SrCaMgSi2O7 (#4) by DD-r²SCANH with spin-orbit coupling → DD-r2SCANH minimum direct gap minus fundamental gap 0.38 eV
Bi12NiO20 (I23) by r2SCAN → computed band-gap energy 0.00 eV
Sc2Zr3N4(10-14) slab (#164) by r2SCAN → work function Φ 2.76 eV
Cs2TeO2F4 (#12) by HSE06 → computed band-gap energy 5.21 eV
ZrTi2C3 (#164) by r2SCAN → atomic volume 11.1 Å^3/atom
K3SnSe3 (#14) by HSE06 → computed band-gap energy 2.53 eV
FePt2Cu (#123) by r2SCAN → atomic volume 13.7 Å^3/atom
Li3OsO4 (#65) by r2SCAN → atomic volume 8.7 Å^3/atom
Ag2HgSiTe4(001) slab (#121) by r²SCAN+rVV10 (remark: may be polar) → surface energy σ 0.87 J/m2
V6OsSi(201) slab (#200) by r2SCAN → work function Φ 4.54 eV
Zr3Zn2O (#213), F in an interstitial position (F_i) by r2SCAN → binding energy of a single interstitial F atom 2.65 eV, ΔV on adding one F atom 12.1 Å^3, Δμ_tot of the cell upon incorporation of a single F atom -0.86 Bohr magnetons
ordered SrLa4Sn0.5Si2.5O13(110) slab (#1) by r2SCAN → surface energy σ 1.12 J/m2
Sr6Cu3N5 (P42mc), interstitial H by r2SCAN → ΔV on adding one H atom 9.4 Å^3, Δμ_tot of the cell upon incorporation of a single H atom 0.93 Bohr magnetons
ThNbGe2 (Pnma) by r²SCAN+rVV10 → volumetric mass density 9.29 g/cm3, E_hull (compound itself excluded from the hull) 104 meV per atom, cohesive energy (E_coh) 5.93 eV atom⁻¹, electronic DOS g(EF) 0.57 per eV per atom
MoMn8Ni9Al18 (#12) by r2SCAN → bulk elastic modulus 130 GPa
Zn3SeS2 (#9) by r2SCAN → volumetric mass density 4.56 g/cm3, E_hull (compound itself excluded from the hull) 6 meV per atom, cohesive energy (E_coh) 3.07 eV atom⁻¹
Ba17Ca9LaO27 (#156) by PBE0 → volumetric mass density 5.46 g/cm3, E_hull (compound itself excluded from the hull) 95 meV per atom
Cu16Al32F (#121), spin polarization neglected by r2SCAN → volumetric mass density 4.49 g/cm3, cohesive energy (E_coh) 3.85 eV atom⁻¹, electronic DOS g(EF) 0.303 per eV per atom
LiAlSiO4 (#82) by r2SCAN → volumetric mass density 2.60 g/cm3, cohesive energy (E_coh) 6.02 eV atom⁻¹; vs measured: LiAlSiO4 (eucryptite): density = 2.67 g/cm³ (specific gravity)
NdHoZr2O7 (#74) by r2SCAN → atomic volume 13.5 Å^3/atom
Nb3Te4 (#176) by r²SCAN+rVV10 → computed band-gap energy 0.00 eV; vs measured: band gap = 0 eV (Nb3Te4 type, a metal, no gap)
Au2TlBi2 (#139) by r2SCAN → net magnetization 0.00 μB per atom
Bi16AuSc15S48 (R3) by r2SCAN → net magnetization 0.00 μB per atom
Li2Mg3Si2 (#160) by r2SCAN → volumetric mass density 1.86 g/cm3, E_hull (compound itself excluded from the hull) 11 meV per atom, cohesive energy (E_coh) 2.75 eV atom⁻¹